DFT results

bare NiSi(010), in the setting Pnma, whose b is the shortest axis, surface Si atom (bonded to H, 4 Ni and Si; 0.1 Å above the adsorbate-free surface's top heavy atom; one of 2 alike) beside reacted AsH3 (split into AsH (on Ni and Si) and 2 × H (on Si)), coverage 0.89 per nm² / r²SCAN on r²SCAN+rVV10 geometries (remark: the thin slab distorts; the surface is metastable, as it has a lower form; other products may be lower) / Q_Bader of Si (ground state): 0.86 e / Bader charge of Si with the core hole (hole charge included): -0.07 e / initial-state Si 2p3/2 CLS range over like atoms (max − min): 0.09 eV
nitrogen vacancy near the Al2O3/Al0.25Ga0.75N(0001) interface, 4.0 Å into the Al0.25Ga0.75N from interface 1, the Ga face, (0001), of Al0.25Ga0.75N against Al2O3, at a site bonded to 2 Al + 2 Ga, Fermi level at the VBM of Al0.25Ga0.75N, against N2 molecules / HISS (remark: one site in one model; not checked against measurements) / ΔHf (q = +3): -0.42 eV / ΔHf (q = +2): 0.62 eV / ΔHf (q = +1): 1.67 eV / ΔHf (q = 0): 5.53 eV / ΔHf (q = -1): 9.65 eV
C10H16N2O8 dissolved in water, singlet, protonated at amine N ×2 and carboxyl O ×2; ligand, in any protonation state: ethylenediaminetetraacetate / B3LYP-D4/C-PCM with no outer waters / highest ν_harm: 3689 cm^-1
amorphous SiO2 with 4.1 OH per nm², reaction O-H* + Si(nPr)Cl3 → O-Si(nPr)Cl2* + HCl (Si(nPr)Cl3 = trichloro(propyl)silane), 1.45 nm² cell / optB88-vdW//r²SCAN+rVV10 (remark: r2SCAN+rVV10 missed its lab check on barriers; one patch of a glass that a learned potential made; the slab has a lower form) / reaction barrier from the adsorbed state: 1.46 eV / TS energy relative to separated reactants: 0.36 eV
P2 adsorbed on Rh(111) / rev-vdW-DF2 (remark: a pose with a barely broken bond is lower; some starts fell apart, so it may be short-lived) / net adsorbate charge (Bader partitioning of the electron density): 0.23 e / adsorption-induced work function shift Δφ for a surface area of 1.01 nm² per adsorbate: -0.11 eV / upper end of the adsorbate's harmonic vibrational spectrum: 350 cm^-1
molecular O2 interstitial defect in a-In2O3, charge -1, as a superoxide ion, with O bonded to In at 2.18 Å, In at 2.30 Å, and O bonded to In at 2.58 Å, In at 2.62 Å / r²SCAN (remark: a learned potential made the glass) / distance between the two bonded oxygen atoms: 1.332 Å / maximum harmonic wavenumber ν̃_max of the defect atoms, host held fixed: 1113 cm^-1 / average Bader charge of those O atoms: -0.42 e
a-InGaZnO4 (low density, 5.53 g/cc), Ga atom (bonded to 4 O; 2.88 Å from the defect) at an O vacancy (charge 0; the missing O was bonded to 2 In and 1 Ga; nearest metals In at 1.9 Å, In at 2.0 Å, Ga at 2.9 Å, Zn at 3.9 Å and Zn at 4.0 Å) / LAK on r²SCAN geometries (remark: such values missed their lab check; a learned potential made the glass) / ⁷¹Ga NMR quadrupolar coupling parameter C_Q: 32.8 MHz
zincblende ZnS, migration of the O_S–V_S pair, path: the lowest for long-range travel, charge 0 / GGA-PBEsol (remark: a rival form or path lies close; not checked against measurements) / migration volume (positive if pressure raises the barrier): 39.5 Å3 / dE_m/dε for in-plane biaxial strain, (001) plane (ε > 0 in tension, min. over orientations): -212 meV/% / biaxial strain sensitivity of the activation energy for migration, (001) plane, tension positive, signed maximum over orientations: -100 meV/% / smallest signed change in migration barrier per unit tensile strain over all orientations, uniaxial stress along [110]: -145 meV/% / highest change in migration barrier per unit tensile strain over all orientations, uniaxial stress along [110]: -39 meV/%
gas-phase dissociative ionization e⁻ + Si(NMe2)(OMe) → Si(NMe2) + OCH3⁺ (rearranged) + 2 e⁻ / ωB97M-V//ωB97X-D3(BJ) (remark: not checked against measurements) / thermochemical threshold at 0 K: 11.78 eV
gaseous PMe2Et / PBE0-D3(BJ) / permanent dipole moment: 1.31 D / energy of the highest occupied molecular orbital: -6.30 eV / calculated ε_LUMO − ε_HOMO: 6.14 eV / E_ZPE: 370.9 kJ/mol / S° at T = 298 K: 360 J/(mol K) / ω of the strongest IR band (harmonic): 3121 cm^-1
Cl loss from SiClI* to give SiI* and Cl* on the Si-terminated (10-11) facet of hexagonal-phase MoSi2 / harmonic transition-state theory on optB88-vdW//rev-vdW-DF2 (remark: the same calculation in rev-vdW-DF2 missed its lab check on barriers) / log10 of the site-normalized backward rate constant in s⁻¹ at unit coverages, 300 °C: 6.3
acetic acid adsorbed on bare Si0.5Ge0.5(100), with buckled dimers (p(2×2)), adsorbed as the whole molecule, 0.82 per square nanometre / r²SCAN+rVV10 (remark: one random arrangement of the alloy) / surface preparation energy (distortion to the adsorption geometry): 0.25 eV / molecular deformation energy on adsorption: 0.34 eV / interaction energy of the deformed adsorbate and surface: -2.01 eV / adsorption energy contribution from nonlocal vdW correlation: -0.20 eV
POF3* → PF3* + O* on Ir(111) / harmonic transition-state theory on r²SCAN+rVV10//rev-vdW-DF2 (remark: the same calculation in rev-vdW-DF2 missed its lab check on barriers) / log₁₀ of the forward rate constant kf (s⁻¹) at 200 °C: 12.4 / log₁₀ of the forward rate constant kf (s⁻¹) at 300 °C: 12.5 / log₁₀ of the forward rate constant kf (s⁻¹) at 400 °C: 12.6 / log10 of the site-normalized backward rate constant in s⁻¹ at unit coverages, 300 °C: 5.0 / log10 of the reactive uptake coefficient per gas-surface collision at T = 300 °C: -0.1
(10-14) surface of MgCl2, reaction MgH* + Cl* → Mg vacancy + MgHCl(g) at a top Mg atom (originally bonded to 5 Cl), simulation cell with a 1.56 nm² cross-section parallel to the surface / RPBE//r²SCAN+rVV10 (remark: not checked against measurements) / etch product desorption energy: 1.88 eV
pristine TiN(100), reaction SiMe2(NMe2)2 → C6H17N2Si* + H* (by C-H scission, on the surface's metal atoms; SiMe2(NMe2)2 = bis(dimethylamino)dimethylsilane), in-plane cell area 1.16 nm², pressure of the gas 10 Pa / transition-state theory on rev-vdW-DF2//r²SCAN+rVV10 (remark: this method missed its lab check on sticking probabilities; assumes that the H is carried off; with estimated vibrations) / log10 of net reaction events per site per second at 150 °C, disregarding competing reactions: -10.4 / log10 of net reaction events per site per second at 250 °C, disregarding competing reactions: -9.4 / log10 of net reaction events per site per second at 350 °C, disregarding competing reactions: -8.8 / log10 of net reaction events per site per second at 450 °C, disregarding competing reactions: -8.3
a-Al2O3 slab with 7.2 surface OH per nm², MoCl5 adsorbed on a full inhibitor layer of butylphosphonic acid (bound by BuPO3H2 + OH* → PC4H10O3* + H2O; 5.4 per nm²), less one molecule per cell,, in-plane cell area 1.11 nm², pressure of the gas 10 Pa / transition-state theory on r²SCAN+rVV10 (remark: not checked against measurements; one patch of a glass that a learned potential made; the reference layer relaxed to a lower form; the slab has a lower form; with estimated vibrations) / log10(θ) at adsorption-desorption equilibrium for the intact molecule, 400 °C, reactions ignored: -4.7
gas-phase reaction Ge(triaz)2 → Ge(triaz) + triaz, triaz: 1,3-diisopropyltriazenido / ωB97M(2)//PBE0-D3(BJ) (remark: not checked against measurements) / bond dissociation enthalpy (BDE) at 298 K: 293.8 kJ/mol
non-crystalline In–Ga–Zn oxide with [In]:[Ga]:[Zn] = 1:4:1, O atom (bonded to 1 In and 2 Ga; 2.93 Å from the defect) at interstitial H (charge -1; as a hydroxyl; nearest metals Ga at 2.4 Å, Ga at 2.4 Å, Ga at 2.5 Å, In at 2.7 Å and In at 2.9 Å) / r²SCAN (remark: such values missed their lab check; a learned potential made the glass; metals trap two of the electrons, and in HSE06 such forms are almost never as stable as charge +1; includes a lasting rearrangement of the glass) / ¹⁷O C_Q: 4.85 MHz / electric field gradient asymmetry parameter: 0.76
gas-phase reaction GeMe2(NMe2)2 → GeMe(NMe2)2 + Me / a collision-limit estimate on r²SCAN-D4//PBE0-D3(BJ) (remark: not checked against measurements) / log10(k∞,max/s⁻¹) at 200 °C: -12.9 / log10(k∞,max/s⁻¹) at 300 °C: -7.3 / log10(k∞,max/s⁻¹) at 400 °C: -3.4
amorphous Ga2O3 (a-Ga2O3), Ga atom (with a share of the trapped electrons; neighbours O at 1.88, 1.88 and 1.94 Å; nearest metal Ga at 2.46 Å; 1.31 Å from the defect) at an O vacancy holding one H (charge -1; as H on metal; the missing O was bonded to 3 Ga; nearest metals Ga at 1.3 Å, Ga at 1.8 Å, Ga at 2.5 Å, Ga at 3.0 Å and Ga at 3.1 Å) / r²SCAN (remark: a learned potential made the glass; metals trap two of the electrons, and in HSE06 such forms are almost never as stable as charge +1) / change in s-orbital occupation in the atomic sphere relative to the same atom in the defect-free structure: 0.13
zincblende CdS in F-43m, titanium dopant on a cadmium site / r²SCAN / Q_Bader(Ti), q = +2: 1.86 e / Q_Bader(Ti), q = +1: 1.71 e / Q_Bader(Ti), q = 0: 1.44 e
CoSi in P213, Ag on Si's site / r²SCAN (remark: it's magnetic in only some functionals) / ΔV_rel, 216-site supercell: 9.1 Å3 / separation between the defect atom and its nearest Co neighbour: 2.48 Å / net atomic charge of the Ag defect atom from Bader analysis: -0.22 e
substitutional N on the O site in amorphous In-Zn-O (In:Zn = 1:2), relative to half a molecule each of N2 and O2, electron chemical potential at the CBM, O site with original nearest neighbours Zn at 1.95, 2.03 Å and In at 2.12, 2.51 Å / DD-PBE0 (remark: a learned potential made the glass; not checked against measurements, and a related check on crystals missed; one site in one model) / charged-state formation energy (q = -1): 3.96 eV
amorphous Si3N4 with 4.3 NH2 and 4.3 NH per nm², reaction N-H* + PCl3 → N-PCl2* + HCl, 1.16 nm² cell / ωB97M-V//r²SCAN+rVV10 (remark: not checked against measurements; its edge-sharing tetrahedra may be unusually reactive; one patch of a glass that a learned potential made; the slab has a lower form) / reaction energy from the separated reactants to the separated products: -0.80 eV
transition state for the gas-phase ligand-exchange reaction MoF6 + AlH3 → MoHF5 + AlH2F, spin multiplicity 1, reaction step 2/2 / ωB97X-D3(BJ) / distance between the Mo and F atoms whose bond is broken in the reaction: 2.26 Å / MBO of the Mo–F bond that breaks in the reaction: 0.29 / distance between the Al and H atoms whose bond is broken in the reaction: 2.05 Å / MBO of the Al–H bond that breaks in the reaction: 0.13 / distance between the Mo and H atoms that become bonded in the reaction: 1.70 Å / Mayer bond order of the new Mo–H bond made by the reaction: 0.80
gas-phase reaction [Ca(OMe)2]2 → 2 Ca(OMe)2 / a collision-limit estimate on ωB97M(2)//PBE0-D3(BJ) (remark: not checked against measurements) / log10(k∞,max/s⁻¹) at 200 °C: -8.7 / log10(k∞,max/s⁻¹) at 300 °C: -4.1 / log10(k∞,max/s⁻¹) at 400 °C: -0.9
solute Ge(OGeH3)(OH)2-OGeH3 in liquid H2O, reactant, before attack at the bond written as a dash / B3LYP-D4/C-PCM / Ge–O(leaving group) distance: 1.757 Å
the intermediate in the aqueous oxidation of the Si-H bond of SiH-H on an edge of a ten-atom cage cut from silicon and capped with H, as on a (100) face (a cluster model of silicon) by H2O2, 3 further explicit waters, etchant at 1 mol/L, multistep oxidation; at this point: adduct / B3LYP-D4/C-PCM / Si–H(leaving group) distance: 1.494 Å / new Si–O bond length: 1.933 Å / entering group–reaction centre–leaving group bond angle: 89 deg
wurtzite GaN in P63mc, Li on Ga's site, charge -2, atom: N with 3 Ga at 1.88 to 1.89 Å and 1 Li at 2.03 Å, 2.0 Å from the defect / HSE06 ΔSCF on r²SCAN geometries (remark: such values missed their lab check) / N 1s core-level shift relative to the perfect crystal: -1.82 eV
gas-phase reaction Ti(OtBu)4 + H2S → Ti(OtBu)3(SH) + tBuOH / r²SCAN-D4//PBE0-D3(BJ) (remark: not checked against measurements) / ΔH(298 K) of reaction: 34.0 kJ/mol
oxygen vacancy (V_O) close to the interface between amorphous Al2O3 and amorphous InGa3Zn2O8, 4.9 Å into the amorphous InGa3Zn2O8 from interface 1, total charge +2, reaction: H in the O vacancy + H on a nearby anion → the vacancy + H2 / HSE06 + transition-state theory with a kT/h prefactor (remark: one path at one site in one model; not checked against measurements) / log10 of the ZPE-corrected forward rate constant in s⁻¹ at 125 °C: 0.5 / log10 of the ZPE-corrected forward rate constant in s⁻¹ at 400 °C: 5.8
hydroxylated m-ZrO2(-111) surface (4.5 bridging OH/nm²), tricarbonyl(1,3-cyclohexadiene)ruthenium adsorbed, in-plane cell area 1.33 nm², pressure of the gas 10 Pa / transition-state theory on ωB97M-V//r²SCAN+rVV10 (remark: not checked against measurements) / log10(θ) at adsorption-desorption equilibrium for the intact molecule, 250 °C, reactions ignored: -6.4